Simulation summary

When the reaction AlI* + F* + SiI4(g) → AlI2* + SiFI3(g) at a top Al atom (originally bonded to 5 F) on (01-12) surface of α-AlF3 at its pentacoordinate site (1.92 nm² cell) is calculated with r²SCAN+rVV10 (remark: not checked against measurements; a state may be metastable), the reaction energy of the ligand's uptake is 0.68 eV.
When the reaction Hf(hfac)* + Cl* + Hhfac(g) → Hf(hfac)2* + HCl(g) at a top Hf atom (originally bonded to 4 O and 3 Cl) on chlorinated monoclinic HfO2(-111), with 9.2 Cl per nm² (1.31 nm² cell) is calculated with RPBE//r²SCAN+rVV10 (remark: not checked against measurements; includes the strain of a crowded layer; may include a rearrangement of the surface), the reaction energy of the ligand's uptake is 0.99 eV.
We ran RPBE//r²SCAN+rVV10 on the reaction Al(py)* + pyridine(g) → Al(py)2* (py = pyridine) at a top Al atom (originally bonded to 2 O and 2 F) on amorphous Al2O3 with 7.2 F per nm² (1.11 nm² cell) (remark: not checked against measurements; a state may be metastable; crowded by its periodic images; one patch of a glass that a learned potential made; the surface is metastable, as it has a lower form) and found that its reaction energy of the ligand's uptake is 0.21 eV.
We ran ωB97M-V//r²SCAN+rVV10 on the reaction HfCl3* + F* + HCl(g) → HfCl4* + HF(g) at a top Hf atom (originally bonded to 6 F) on HfF4(100) (1.52 nm² cell) (remark: not checked against measurements; a state may be metastable) and found that its reaction energy of the ligand's uptake is 0.83 eV.
When the reaction Hf* + F* + SiCl4(g) → HfCl* + SiFCl3(g) at a top Hf atom (originally bonded to 6 F) on non-crystalline HfF4 (1.39 nm² cell) is calculated with rev-vdW-DF2//r²SCAN+rVV10 (remark: not checked against measurements; one site of one small amorphous model), the reaction energy of the ligand's uptake is -0.26 eV.
When the reaction ZrBr3* + F* + HBr(g) → ZrBr4* + HF(g) at a top Zr atom (originally bonded to already come out onto the surface, 6.4 Å from its site, and has 6 F) on F-covered monoclinic ZrO2(-111), 18.0 F atoms/nm² (in a rebuilt form of the surface, 1.33 nm² cell) is calculated with rev-vdW-DF2//r²SCAN+rVV10 (remark: not checked against measurements; a state may be metastable; includes a rearrangement of the surface; the surface has many rebuilt forms, and lower ones may exist; the surface is metastable, as it has a lower form), the reaction energy of the ligand's uptake is 0.42 eV.